DFT results

| crystal | system | theory | remark | reaction energy for separately adsorbed reactants and products [eV] |
|---|---|---|---|---|
| surface reaction CH3CH2OH_ads → CH3CH2O_ads + H_ads on Ir(111) with 2.9 × 10¹⁴ cm⁻² of preadsorbed CH2CHCH2 | 1.03 nm² cell | r2SCAN+rVV10//rev-vdW-DF2 | not checked against measurements; the layer rearranges into a higher form than its reference, and a lower one may exist | -0.15 |
| H2* + I* → HI* + H* on an Si-terminated Mo5Si3(110) slab | - | RPBE//rev-vdW-DF2 | not checked against measurements | 1.12 |